Zn2PbGeAs4 (I-4); r²SCAN; free path beyond which half of the heat is carried at 300 K by the Boltzmann equation in r2SCAN: 195.6 nm; share of the heat-carrying phonons' scattering that is by four-phonon collisions at 300 K by the Boltzmann equation in r2SCAN: 8.1 %
BaCu2SnS4 (P3121); DD-r²SCANH with spin-orbit coupling; excess of the least direct gap over the band gap by DD-r2SCANH: 0.01 eV
Sc2GeO5 (C2/c); r²SCAN+rVV10; bulk modulus: 157 GPa
beta-InSe (P63/mmc); r²SCAN+rVV10; lattice thermal conductivity along a at 300 K by the Boltzmann equation in r2SCAN: 12.02 W/(m K); lattice thermal conductivity along b at 300 K by the Boltzmann equation in r2SCAN: 12.02 W/(m K); lattice thermal conductivity along c at 300 K by the Boltzmann equation in r2SCAN: 1.66 W/(m K); free path beyond which half of the heat is carried at 300 K by the Boltzmann equation in r2SCAN: 99.8 nm; mean lattice thermal conductivity with one isotope of each element at 300 K by the Boltzmann equation in r2SCAN: 8.74 W/(m K); share of the heat-carrying phonons' scattering that is by four-phonon collisions at 300 K by the Boltzmann equation in r2SCAN: 16.7 % [experiment: InSe (γ, R3m): thermal conductivity 8.5 W/(m K) (in the basal plane), thermal conductivity 0.76 W/(m K) (along c)]
orthorhombic Sc4LiGe4 (100) surface (Pnma); r²SCAN; work function: 3.9 eV
rhombohedral Ga2SrAs2O7 (0001) surface (R32); r²SCAN; ionization potential: 4.5 eV
In2Si2O7 (C2/m), temperature: 300, mass of: O, mass: 4.0; Boltzmann equation in r²SCAN, with O's mass set to 4; share of the lattice thermal conductivity that is tunnelling between modes at 300 K by the Boltzmann equation in r2SCAN, with one element's mass changed: 1.07 %; share of the heat-carrying phonons' scattering that is by four-phonon collisions at 300 K by the Boltzmann equation in r2SCAN, with one element's mass changed: 6.6 %; free path beyond which half of the heat is carried at 300 K by the Boltzmann equation in r2SCAN, with one element's mass changed: 158.6 nm; lattice thermal conductivity along a at 300 K by the Boltzmann equation in r2SCAN, with one element's mass changed: 14.94 W/(m K); lattice thermal conductivity along b at 300 K by the Boltzmann equation in r2SCAN, with one element's mass changed: 15.11 W/(m K); lattice thermal conductivity along c at 300 K by the Boltzmann equation in r2SCAN, with one element's mass changed: 20.72 W/(m K)
cubic Zr2La2O7 (Fd-3m); HSE06, on the structure from r²SCAN, of the electrons alone, at long wavelengths; refractive index in HSE06: 2.044; birefringence in HSE06: 0.000